Computed values

Ba2BiAsO6 (Fm-3m)
functional: MACE-MPA-0 (machine-learned potential)
bulk elastic modulus: 127 GPa

TaRuPd4 (F-43m), on the lattice of TaRuNi4
functional: SevenNet-0 (machine-learned potential)
bulk elastic modulus: 617 GPa

PbSn4Se5 (C2/m)
functional: SevenNet-l3i5 (machine-learned potential)
bulk elastic modulus: 46 GPa

RuCu2Al3 (P-3m1)
functional: SevenNet-l3i5 (machine-learned potential)
bulk elastic modulus: 149 GPa

Ir2NiCuAl4 (Amm2)
functional: PET-OMat-S (machine-learned potential)
bulk elastic modulus: 178 GPa

BAl4N2P3 (I-4m2)
functional: MACE-MPA-0 (machine-learned potential)
bulk elastic modulus: 119 GPa

SnHfBr6 (C2/m)
functional: HSE06+D3
bulk elastic modulus: 14 GPa

Rb2PbBr2I2 (I4/mmm)
functional: r2SCAN
bulk elastic modulus: 14 GPa

Cu2RhBr6 (R-3), on the lattice of Cu2RhCl6
functional: rVV10
bulk elastic modulus: 62 GPa

Rh6Zn3Al2Ga (Cmmm)
functional: PET-OMat-S (machine-learned potential)
bulk elastic modulus: 176 GPa

CsTl2TaSe4 (I-42m)
functional: r2SCAN
bulk elastic modulus: 18 GPa

La3Al2In4 (C2/m)
functional: PET-OMAD-S (machine-learned potential)
bulk elastic modulus: 52 GPa

CoPdS3 (R3c)
functional: PET-OMAD-S (machine-learned potential)
bulk elastic modulus: 134 GPa

CaScSb2 (I4/mmm)
functional: PET-OMAD-S (machine-learned potential)
bulk elastic modulus: 40 GPa

Sr2LuFeO6 (Fm-3m)
functional: vdW-DF2
bulk elastic modulus: 135 GPa

Cr2MoAg12 (I4/m)
functional: PET-OMat-S (machine-learned potential)
bulk elastic modulus: 85 GPa